{"formula": "monoclinic HfO2", "sg": "P21/c", "case": "F on O's site next to interstitial H, on the O site with 3 Hf neighbours at a mean 2.08 Å, net spin 1 μB at charge -1 and 0 μB at charge -2, in a metastable form at charge -2", "xc": "hybrid DFT (HSE06)", "remark": "one charge is never the lowest (negative U); one charge would lose its carrier to a band; such values missed their lab check", "lattice relaxation energy in charge state -1, starting from the relaxed structure of charge state -2 [eV]": 0.83, "mean number of phonons emitted (Huang–Rhys factor) on relaxing in charge state -1 from the charge -2 geometry": 23, "ħΩ (charge -1, -1/-2 configuration coordinate) [meV]": 27, "ħΩ (charge -2, -1/-2 configuration coordinate) [meV]": 27}
{"formula": "SiMe3(OEt) adsorbed on Si(100)-(2×1), with one H on each dimer atom", "case": "coverage 0.85 per nm², intact", "xc": "HSE06-D3//r2SCAN+rVV10", "remark": "not checked against measurements", "E_ads (negative for stable adsorption) [eV]": -0.53}